Simulation summary

Ge3Si3N8 (R3), +3% [0001] uniaxial strain by DFT-PBEsol -> average volume per atom 11 Å^3/atom
cubic Ba2BiTaO6 by DFT (r2SCAN) -> directionally averaged hole effective mass (harmonic mean) 0.354 mₑ